First-principles data

half-Heusler TaFeSb in No. 216, uniaxially strained by -1.5% along [110] | PBE | static relative permittivity: 36.5
Pb7GeO8 in No. 8, fixed Sn7GeO8 cell | HSE06@PBE | calculated energy band gap: 1.98 eV
Cd4SSe2Te in No. 6, uniaxially strained by +0.75% along [010] | PBE | calculated direct gap E_g,dir: 0.272 eV
Ag2MgHgAs2S6 in No. 1, [100] axis strained by +1.5%, remaining dimensions unchanged | PBEsol (remark: doubtful) | hole conductivity effective mass (directional harmonic mean): 0.950 mₑ
T′-phase La2CuO4 | PBEsol | ρ: 6.867 g/cm3 | mean nearest-neighbour distance: 2.194 Å | a: 3.962 Å | lattice parameter c: 12.49 Å | mean distance d_avg of the 4 nearest atoms from the La site: 2.354 Å [observed: a = 3.79, c = 13.19 Å (K2NiF4 type, oxygen excess delta, non-superconducting); La2CuO4 (Cmce): density = 7.03 g/cm³ (single crystal, annealed in N2)]
Pt2MnGa in No. 225 | WC | net magnetization: 1.01 μ_B/atom
fcc Au | PBE | second-order elastic constant C44: 26.86 GPa | ν_VRH: 0.437 | isotropic aggregate V_P: 3.035 km/s | transverse acoustic velocity v_T in polycrystalline form: 1.013 km/s | Debye temperature Θ_D from the average sound velocity: 131.0 K [observed: C44 = 42 GPa (fcc), Poisson's ratio = 0.42 (fcc, as drawn), longitudinal speed of sound = 3240 m/s (293 K, hard-drawn), transverse speed of sound = 1.2 km/s (approximate), Debye temperature = 162 K (fcc)]
MnZnAl4Te8 in C2 | PBEsol | calculated energy band gap: 0.44 eV